Calculated properties

Ti2Zr2S7Se [P3m1, trigonal] / HSE03 / calculated lowest direct bandgap: 0.609 eV / 50th-percentile optical transition energy: 3.474 eV
ScOBr [C2/m, monoclinic], fixed ScOI cell / HSE06+D3(BJ) / calculated lowest direct bandgap: 4.700 eV / direction-averaged hole mass m_h (harmonic mean): 1.265 m₀